DFT results

We ran r2SCAN+rVV10 on La7ReCl12 (R-3, #148) and found that its mh* (ab plane) is 12 m_e and its hole effective mass along [001] is 1.6 m_e.

When Ag2NiCoF7 (Imma, #74) is calculated with r2SCAN+U, the hole effective mass along [001] is 2.9 m_e, the effective mass of holes in the a direction is 8.7 m_e and the mh* (∥ b) is 14 m_e.